Simulation summary

Within r2SCAN+rVV10, a free-standing (100) film of 6 cation layers cut from polar orthorhombic (Pca21) Hf0.5Zr0.5O2 (polar axis c, Hf and Zr in alternate planes, 2×1 cell, bare) (remark: not checked against measurements) is found to have an effective coordination number (ECoN) of cation layer 1 from the positive polar face of 4.8, an effective coordination number (ECoN) of cation layer 2 from the positive polar face of 6.1, an effective coordination number (ECoN) of cation layer 3 from the positive polar face of 6.5, an effective coordination number (ECoN) of cation layer 4 from the positive polar face of 6.6, an effective coordination number (ECoN) of cation layer 5 from the positive polar face of 6.5 and an effective coordination number (ECoN) of cation layer 6 from the positive polar face of 4.9.
Within r2SCAN+rVV10, a vacuum-separated ZrO₂ (001) slab containing 6 cation planes and constructed from the non-centrosymmetric orthorhombic structure (space group Pca2_1) (Ps along c, 1 × (Cl⁻ on the + face, H⁺ on the − face) adsorbed per cell of area 27 Å²) (remark: not checked against measurements) is found to have an effective coordination number (ECoN) of cation layer 1 from the positive polar face of 5.5, an effective coordination number (ECoN) of cation layer 2 from the positive polar face of 7.1, an effective coordination number (ECoN) of cation layer 3 from the positive polar face of 6.8, an effective coordination number (ECoN) of cation layer 4 from the positive polar face of 6.8, an effective coordination number (ECoN) of cation layer 5 from the positive polar face of 6.6 and an effective coordination number (ECoN) of cation layer 6 from the positive polar face of 5.7.
a vacuum-separated HfO₂ (011) slab containing 8 cation layers and constructed from the monoclinic structure (space group P21/c) (in-plane lattice constants optimized, areas taken before relaxation, unpassivated) was studied in r2SCAN+rVV10 (remark: not checked against measurements), where its effective coordination number (ECN) in cation layer 1 from the surface, top and bottom averaged equals 5.3, its effective coordination number (ECN) in cation layer 2 from the surface, top and bottom averaged equals 6.4, its effective coordination number (ECN) in cation layer 3 from the surface, top and bottom averaged equals 6.8 and its effective coordination number (ECN) in cation layer 4 from the surface, top and bottom averaged equals 6.8.
a free-standing rutile (P42/mnm) TiO₂(101) slab with 6 cation layers (2×1 cell, with 1 × (O replaced by 2 F) on each face per 50 Å² cell) was studied in r2SCAN+rVV10 (remark: not checked against measurements), where its effective coordination number (ECN) in cation layer 1 from the surface, top and bottom averaged equals 4.5, its effective coordination number (ECN) in cation layer 2 from the surface, top and bottom averaged equals 5.7 and its effective coordination number (ECN) in cation layer 3 from the surface, top and bottom averaged equals 5.9.